When the band of the antisymmetric deformation of CH3 bonded to Si (6 modes per cell) at the reacting site before the step O-SiMe3* + AlMe3 → O-AlMe2* + SiMe4 (earlier: SiMe3(NMe2) binds at O-H and loses NMe2 as HNMe2) on hydroxyl-covered (0001) face of alpha-Al2O3 with 15.3 bridged OH groups/nm² (A_cell = 1.4 nm²) is calculated with PBEsol (remark: such values missed their lab check in r2SCAN+rVV10), the intensity-weighted band centre (harmonic) is 1418 1/cm.
We ran PBEsol on r2SCAN geometries on Mg substituting for Zr in amorphous Ru50Zr50 (averaged over sites) (remark: not checked against measurements; a learned potential made the glass; only 1 site gave a value) and found that its substitution energy with bulk Mg and bulk Zr as reference states is 1.14 eV.
When a Ta_i center in β-Si3N4 (net magnetization 2 μB (q = +3), 3 μB (q = +2)) is calculated with DD-r2SCAN, the (3+/2+) CTL above the VBM is 1.13 eV and the (3+/2+) CTL below the CBM is 5.82 eV.
We ran HSE06 on the F_O-Y_Hf associate in HfO2 (Pca2_1, orthorhombic) (charge +1, spin 1/2, on the O site with 3 Hf at a mean 2.10 Å, about C1 symmetry, nucleus: F with 2 Hf at 2.18 to 2.23 Å, 1 Y at 2.20 Å and 1 O at 2.40 Å, part of the defect, 3.16 Å from the atom with the most spin) (remark: the electron may be partly the host's own; in a test radical the isotropic part was over 25% off the all-electron value) and found that its smallest-magnitude principal value of the ¹⁹F hyperfine tensor is -1.90 MHz, its principal value of A(¹⁹F) with the second-largest magnitude is 2.13 MHz, its ¹⁹F hyperfine A-tensor eigenvalue with the largest absolute value is -3.03 MHz and its core contribution to the ¹⁹F Fermi-contact hyperfine coupling is 0.03 MHz.
We ran HSE06-D3(BJ)//r2SCAN+rVV10 on the etch step (*O)3SiF + HF(g) + HF(g) → (*O)2SiF2 + *OH + HF(g) (HF breaking the Si-O back bond, with a second HF as the proton's relay) on α-cristobalite SiO2(101) with 4.9 single silanols per nm² (1.63 nm² cell) (remark: not checked against measurements; a better way to the gas may need less) and found that its energy of the desorbed gaseous product relative to its adsorbed state is 0.35 eV.
We ran r2SCAN+rVV10 on the band of the C-C stretch of CH3 bonded to C (one mode per cell) at the reacting site before the step O-H* + O-ZnEt* → (O)2Zn* + C2H6 (earlier: ZnEt2 binds at O-H and loses Et as C2H6) on amorphous InGaZnO4 with 6.9 OH/nm² (A_cell = 1.2 nm²) (remark: not checked against measurements; one small patch, and a learned potential made the glass) and found that its IR intensity per cell with the field normal to the surface is 0.0 km/mol.
When an O atom (of a hydroxyl; neighbours In at 2.13 Å (which has 5 O), In at 2.14 Å (6 O); H at 0.977 Å; 0.98 Å from the defect) at interstitial H (charge +1; as a hydroxyl; nearest metals In at 2.6 Å, In at 2.8 Å, In at 2.8 Å, Ga at 3.3 Å and In at 3.6 Å) in indium gallium oxide (amorphous, 2 In per 1 Ga) is calculated with r2SCAN ΔSCF (remark: a learned potential made the glass; without the cell's charged background, about 0.2 eV higher per unit of positive charge), the O 1s core-level shift (CLS) from the mean O binding energy in the pristine film is 1.16 eV.
We ran r2SCAN on an O atom (bonded to 3 Ga; 2.91 Å from the defect) at an O vacancy holding one H (charge -1; as H on metal; the missing O was bonded to 1 In and 2 Ga; nearest metals In at 1.8 Å, Ga at 2.0 Å, Ga at 2.2 Å, Ga at 3.3 Å and Ga at 3.5 Å) in indium gallium oxide (amorphous, 1 In per 5 Ga) (remark: not checked against measurements; a learned potential made the glass; metals trap two of the electrons, and in HSE06 such forms are almost never as stable as charge +1; without the cell's charged background, about 0.2 eV higher per unit of positive charge; with the core hole its sign may differ) and found that its initial-state oxygen 1s core-electron binding energy minus its mean value in the film without defects is -0.28 eV and its change in the atom's initial-state O 1s binding energy on introducing the defect is -0.11 eV.
When a rutile (101) TiO2/SnO2 SL (3/1 periodicity in cation planes, stress-free cell of Pc symmetry, with a, b and c following the ideal rutile axes) is calculated with PBEsol (remark: not checked against measurements; the rutile cell can't hold a distortion that may lower it), the unit-cell edge length a is 4.643 Å, the b-axis length is 4.648 Å, the lattice constant c is 3.021 Å, the volume per f.u. is 32.60 Å3 and the largest cell-angle deviation Δθ_max from 90° is 0.1 degrees.
We ran r2SCAN+rVV10 on zinc blende AlN doped with 25% Dy on the cation sites (fully relaxed, single Al36Dy12N48 SQS) and found that its mean Al charge state from Bader partitioning, positive for electron loss is 2.48 e, its mean Dy charge state from Bader partitioning, positive for electron loss is 1.84 e and its mean N charge state from Bader partitioning, positive for electron loss is -2.32 e.
We ran r2SCAN on Zn on Si's site in 3C-SiC (F-43m) (net spin 1 μB at charge -1 and 0 μB at charge -2) (remark: this method missed its lab check) and found that its (-/2-) CTL above the VBM is 1.05 eV and its (-/2-) CTL below the CBM is 0.68 eV.
We ran optB86b-vdW on r2SCAN geometries on vacancy-mediated Hf diffusion in Nb2N (P-31m, trigonal) (substituting for Nb, as a complex with a vacant Nb site) (remark: the same calculation in r2SCAN missed its lab check) and found that its activation energy of diffusion at a fixed vacancy concentration is 3.08 eV.
When an N atom (bonded to 2 C and Sn; one of 2 alike) of intact adsorbed Sn(NMe2)4 on hydroxylated monoclinic ZrO2(-111), with 4.5 bridging OH per nm² (coverage 0.75 per nm²) is calculated with r2SCAN ΔSCF on r2SCAN+rVV10 geometries (remark: its lab check passed, but had no case like this; a bond of the surface opens), the BE(N 1s) relative to E_vac of the surface prior to adsorption (single-line experimental calibration) is 402.08 eV.
When the ligand redistribution HfH3F(g) + SiH4(g) → HfH4(g) + SiH3F(g) is calculated with ωB97M-V//ωB97X-D3(BJ), the Eckart tunneling correction factor for the highest transition state at 100 °C is 1, the Eckart tunneling correction factor for the highest transition state at 200 °C is 1, the Eckart tunneling correction factor for the highest transition state at 300 °C is 1 and the Eckart tunneling correction factor for the highest transition state at 400 °C is 1.
We ran r2SCAN molecular dynamics on the recoil ejection of O from the surface of initially bare cubic TaN(100), then modified (added O: 1.3 per nm²) (9.124 eV O recoil perpendicular to and away from the surface, outermost site, 1 O–Ta surface bond, cell area 0.77 nm², 0 K, one run) and found that its restoring force on the oxygen atom at t = 5.49 fs is 7.57 eV/Å, its restoring force on the oxygen atom at t = 12.89 fs is 3.78 eV/Å, its restoring force on the oxygen atom at t = 23.46 fs is 1.74 eV/Å, its restoring force on the oxygen atom at t = 35.08 fs is 0.84 eV/Å and its restoring force on the oxygen atom at t = 51.68 fs is 0.56 eV/Å.
We ran PBEsol on V_Mo on the Si-terminated C11b MoSi2(001) surface (non-reconstructed surface, lowest-γ termination) (remark: not checked against measurements; this ideal face wouldn't be stable in equilibrium; may not be converged with the cell's size) and found that its effective formation energy for the stoichiometric composition of the bulk at 300 °C, relative to that bulk is 0.32 eV.